DFT (r2SCAN) run on (001)-oriented orthorhombic Eu₂AuGe₃ surface (Fmmm, no. 69), outermost layer a half layer of Eu, subsurface 2 Ge finished: displacement of surface europium atoms away from the middle of the slab = -0.07 Å
r2SCAN+rVV10 run on (112)-oriented tetragonal Ba₂MnPd₃Sb₄ surface (P4̄m2, no. 115), outermost layer PdSb, subsurface Ba₂MnPdSb₂ finished: displacement of surface antimony atoms away from the middle of the slab = -0.14 Å, displacement of surface palladium atoms away from the middle of the slab = -0.39 Å
DFT (r2SCAN) run on (101̄)-oriented triclinic Ba₃P₄O₁₃ surface (P1̄, no. 2), outermost layer Ba, subsurface Ba and O finished: displacement of surface barium atoms away from the middle of the slab = -0.28 Å
DFT (r2SCAN) run on (010)-oriented orthorhombic BaAl₄S₇ surface (Pmn2₁, no. 31), outermost layer Ba (out of BaS₃), subsurface 3 S (out of BaS₃) and 2 Al finished: displacement of surface barium atoms away from the middle of the slab = -0.85 Å